Computed values

* Pm-3m LaSn3(110) on Imma MgB7(010): r2SCAN+rVV10 with HSE06 band edges (remark: this method failed a lab check: a barrier's change between two metals on one substrate) n-type Schottky barrier height 1.10 eV, p-type Schottky barrier height 1.05 eV